formula & system & functional & remark & infrared intensity (per cell, summed over both in-plane directions) [km/mol] \\
\hline
(101)-oriented alpha-cristobalite SiO2 with 4.9 Q3 Si-OH surface sites per nm² & band of the rock of CH3 bonded to Si (the 3rd highest in wavenumber of 3 such; one mode per cell) at the reacting site after the step Hf-O-H* + SiMe3(NMe2) → Hf-O-SiMe3* + HNMe2 (earlier: HfCl4 binds at O-H and loses Cl as HCl, then H2O replaces the grafted group's Cl with OH, releasing HCl (three times)), 1.6 nm² cell & PBEsol & not checked against measurements; another conformer than in r2SCAN+rVV10; a dipole slope is far from the other methods'; the product may have lower forms; rough, from few k-points & 0.8 \\
pristine Si(001)(2×1) & band of the As-H stretch of AsH2 bonded to Si (the higher in wavenumber of 2 such; one mode per cell) at the reacting site after the step AsH3(g) → AsH2* + H* (at the two atoms of one dimer (bare Si and bare Sn)), 2.4 nm² cell & PBEsol & not checked against measurements; the product may have lower forms; rough, from few k-points & 47 \\